First-principles data

SmCd3 intermetallic in No. 221 was studied in r2SCAN (remark: 4f moments left out), where its net magnetization equals 0.00 μB per atom.
Cu(NO3)2 in P21/c was studied in PBEsol, where its W (frontier d band) equals 1.19 eV, its magnitude of the largest tight-binding hopping matrix element of the frontier d bands equals 0.141 eV, its number of dimensions spanned by the strong hopping paths equals 2 and its on-site energy spread within the frontier d manifold equals 0.00 eV.